Calculated properties

gaseous Pt(MeCp)Me3, name: trimethyl(methylcyclopentadienyl)platinum by G0W0@ωB97X-D3(BJ)//ωB97X-D3(BJ) (remark: not checked against measurements) → binding energy of occupied level 1 (counted from the highest, with levels of like energy grouped) 8.0 eV, binding energy of occupied level 2 (counted from the highest, with levels of like energy grouped) 9.2 eV, binding energy of occupied level 3 (counted from the highest, with levels of like energy grouped) 9.8 eV, binding energy of occupied level 4 (counted from the highest, with levels of like energy grouped) 10.4 eV, binding energy of occupied level 5 (counted from the highest, with levels of like energy grouped) 11.8 eV, binding energy of occupied level 6 (counted from the highest, with levels of like energy grouped) 12.8 eV
gaseous c-C4H7F, name: fluorocyclobutane by G0W0@ωB97X-D3(BJ)//ωB97X-D3(BJ) → binding energy of occupied level 1 (counted from the highest, with levels of like energy grouped) 11.6 eV, binding energy of occupied level 2 (counted from the highest, with levels of like energy grouped) 12.4 eV, binding energy of occupied level 3 (counted from the highest, with levels of like energy grouped) 12.7 eV, binding energy of occupied level 4 (counted from the highest, with levels of like energy grouped) 14.2 eV, binding energy of occupied level 5 (counted from the highest, with levels of like energy grouped) 14.2 eV, binding energy of occupied level 6 (counted from the highest, with levels of like energy grouped) 15.6 eV